Si₂N₂O, recoil event initiated on the nitrogen sublattice, sinoite structure, c < b < a, PKA bonded to 3 Si, 200-atom supercell, 0 K, recoil along [0.71 -0.33 1], 32° from the direction to a bonded neighbor, impact parameter 0.9 Å with the Si atom 1.4 Å ahead, single trajectory, PKA energy 29.7 eV by r²SCAN molecular dynamics -> O–Si distance of closest approach in the simulation cell 1.44 Å, closest approach between any two silicon atoms in the cell 2.36 Å